DFT results

At the r2SCAN+rVV10 level, the (111) surface plane of gray tin (Sn) (11.3-Å-thick slab passivated with hydrogen) (remark: doubtful: it includes the strain energy of another functional's geometry) shows a surface formation energy with respect to the bulk and H2 molecules of 0.495 J m-2.